Crystal & Symmetry & System & Functional & Remark & Result \\
\hline
SrAgVO4 & P21/m & Zn substituting for Ag, 1 in 4 & r2SCAN & doubtful: it relaxed to a cell whose proportions differ from the given one's by over 8% & total spin magnetic moment of the cell 1 μB; largest atomic spin magnetic moment 0.627 μB \\
CoCu2 & P-6m2 & (11-20) surface, 6.2 Å film & HSEsol & - & work function φ 4.4 eV \\
NiTi$_3$S$_6$ & R$\bar{3}$ & (11$\bar{2}$0) surface plane, d$_{slab}$ = 8.6 Å & PBEsol & - & E$_{surf}$ 0.7 J m⁻² \\
AlCuAgMn & F$\bar{4}$3m & - & LDA & - & largest atomic spin magnetic moment 3.335 μB; MAE (positive for easy axis) 0.000 meV/atom; magnetocrystalline anisotropy energy per unit volume (positive values favor an easy axis) 0.000 MJ/m³; atomic orbital magnetic moment (most magnetic element) 0.009 μB \\
Cd$_2$NaKSb$_2$ & P$\bar{3}$m1 & (11$\bar{2}$0) surface plane, d$_{slab}$ = 9.6 Å & WC & - & computed smallest direct gap 0.604 eV \\
Cu$_2$PtFe & P4mm & - & HSE06 & doubtful: it includes the strain energy of another functional's geometry & formation energy from the elements -0.1 eV/atom \\
Ga$_2$In$_3$As$_2$Sb$_3$ & R3m & (11$\bar{2}$0) surface plane, d$_{slab}$ = 6.6 Å & HSE06 & - & electron affinity (EA) 4.3 eV \\
AlCu$_2$Pt & P4/mmm & - & PBEsol & - & density of states N(E) averaged over approximately E$_F$ ± 0.4 eV 0.366 states/eV per atom \\
Ga$_2$InSc$_6$Al$_3$N$_{12}$ & P$\bar{1}$ & - & r2SCAN & - & formation energy from the elements -1.4 eV/atom \\
GaIn$_2$BP$_4$ & Pm & neutral missing P atom (site 4 of 4), pure-element reservoirs, 32-atom supercell & PBEsol & - & E$_f$ 1.5 eV \\
CaLaPdCu & Amm2 & Y substituting for La, 1 in 6 & HSE06 & - & density of states N(E) averaged over approximately E$_F$ ± 0.4 eV 0.544 states/eV per atom \\
TaTi$_2$B$_6$ & P$\bar{3}$1m & neutral H interstitial, pure-element reservoirs, 27-atom supercell & r2SCAN+SOC & - & E$_f$ 2.1 eV \\